compound  symmetry  case  method  remark  result
tetragonal GaIn2P3  I-4m2  ε_biax = -2.25% in the (001) plane  hybrid DFT (HSE06)  -  computed lowest direct bandgap 1.708 eV
cubic GeHfIrLi  F-43m  -  RPA@r2SCAN  -  E_form -0.7 eV/atom
Sc3Ru2Al  P4/mmm  -  HISS  -  computed energy band gap 0.0 eV
trigonal GaInO6Sc2  P-3m1  -  DFT (r2SCAN)  -  reciprocal of the direction-averaged inverse hole effective mass 0.779 m0
tetragonal FeIn3  P4_2/mnm  -  DFT (r2SCAN)  doubtful: a missing or small moment may come from starting with too little spin, or none  mean atomic volume 21 Å^3/atom
trigonal I6Na2Te  P-31m  -  r2SCAN+D3(BJ)  doubtful: two programs disagree under rVV10  average electron effective mass 0.75 m0
orthorhombic Ca2CuGaRh  Imm2  -  MACE-MPA-0 (machine-learned potential)  without LO-TO splitting  highest Γ-point phonon frequency 203 cm⁻¹
rhombohedral I6MnNa2Sn  R3  -  DFT (PBEsol)  -  magnetization M 0.5 μ_B/atom
tetragonal As3Hf2Sn  P-4m2  fixed Hf2GeAs3 cell  DFT (PBEsol)  -  near-Fermi-level density of states (DOS, window half-width ≈ 0.2 eV) 0.248 states/eV per atom; orientationally averaged unscreened plasma frequency 4.132 eV; in-plane Drude plasma frequency 4.831 eV; Drude plasma energy ħω_p along the c axis 2.132 eV; (ρλ)_avg over directions 21.49 10⁻¹⁶ Ω m²; resistivity–mean free path product in the basal plane 17.06 10⁻¹⁶ Ω m²
NiCuSb2  P-3m1  -  SCAN+rVV10  -  near-Fermi-level density of states (DOS, window half-width ≈ 0.2 eV) 0.356 states/eV per atom; Fermi velocity averaged over the Fermi surface 7.800 10⁵ m/s
hexagonal Mo2NiRu3  P-6m2  -  SevenNet-l3i5 (machine-learned potential)  -  E_form 0.1 eV/atom
tetragonal Co2GeLa2Si  P4mm  -  DFT (PBEsol)  -  mean atomic volume 19 Å^3/atom
tetragonal ordered Cd0.8Zn0.2S  I-4m2  -  SevenNet-l3i5 (machine-learned potential)  -  lowest zone-center optical phonon frequency (negative if imaginary) 39.25 cm⁻¹
PdTeO4  C2/c  -  DFT (r2SCAN)  without LO-TO splitting  highest Γ-point phonon frequency 709 cm⁻¹
rhombohedral Al2GaIn2Sb5  R3m  -  PET-OMat-S (machine-learned potential)  -  elastic modulus C44 20.35 GPa; νH 0.272; Vickers hardness (empirical model) 3.401 GPa; longitudinal acoustic velocity (polycrystalline average) 3.835 km s⁻¹; isotropic aggregate VS 2.145 km s⁻¹; ΘD (elastic) 222.4 K
orthorhombic AlAs3BGa  Imm2  -  DFT-LDA  without LO-TO splitting  highest Γ-point phonon frequency 594 cm⁻¹
tetragonal HgO2Rb2  I4/mmm  -3% (110) biaxial strain, out-of-plane dimension fixed  DFT (PBEsol)  -  strain energy 13.47 meV/atom; mean in-plane stress σ∥ (positive = tensile) -3.072 GPa
tetragonal CdMgO4Zn2  I-42m  -  DD-RSH-CAM  -  computed energy band gap 3.8 eV
monoclinic MgS6Ta2  C2/m  -  DFT (PBEsol)  -  lowest zone-center optical phonon frequency (negative if imaginary) 50.31 cm⁻¹; mean high-frequency relative permittivity 7.030; directionally averaged long-wavelength refractive index 2.651
hexagonal C8Y  P6/mmm  -  hybrid DFT (HSE06)  -  near-Fermi-level density of states (DOS, window half-width ≈ 0.2 eV) 0.148 states/eV per atom
tetragonal Al2Se5  I4/m  uniaxial strain ∥ [100]: +2%  PET-MAD-S 1.6 (machine-learned potential)  -  mean atomic volume 26 Å^3/atom
tetragonal scandium tantalate (ScTaO4)  I-4m2  -  DFT (PBEsol)  -  double refraction (ne − no) -0.086
rhombohedral H6RhSc  R-3m  -  PBEsol+SOC  -  near-Fermi-level density of states (DOS, window half-width ≈ 0.2 eV) 0.047 states/eV per atom
tetragonal ordered Cs2Se0.5Te0.5  P4/mmm  -  DFT (PBEsol)  -  E_form -1.1 eV/atom
tetragonal AgCd2InS4  I-42m  -4.5% (001) biaxial strain, out-of-plane dimension fixed  DFT (r2SCAN)  -  lowest zone-center optical phonon frequency (negative if imaginary) 10.05 cm⁻¹; mean high-frequency relative permittivity 6.014; directionally averaged long-wavelength refractive index 2.452
YPd2AgGa2  P-3m1  -  PET-OMat-S (machine-learned potential)  -  lowest zone-center optical phonon frequency (negative if imaginary) 66.28 cm⁻¹
tetragonal AlCo3V2  P4/mmm  -  DFT (r2SCAN)  -  lowest zone-center optical phonon frequency (negative if imaginary) 146.2 cm⁻¹
tetragonal AgCuMgSnTe4  I-4  uniaxial strain ∥ [001]: +2%  GW (G₀W₀@HSE06)  -  computed energy band gap 0.9 eV
orthorhombic Ag4Au2CaSrY4  Imm2  -  DFT (PBEsol)  -  bulk modulus 64 GPa
orthorhombic HgMg2Se2Te2Zn  Pmm2  -  DFT (PBEsol)  -  E_form -0.7 eV/atom
rhombohedral IrV3Zr2  R-3m  -  hybrid DFT (HSE06)  -  lowest zone-center optical phonon frequency (negative if imaginary) 155.1 cm⁻¹
rhombohedral LaO2Sc  R-3m  at a pressure of 12 GPa  SevenNet-0 (machine-learned potential)  -  mean atomic volume 18 Å^3/atom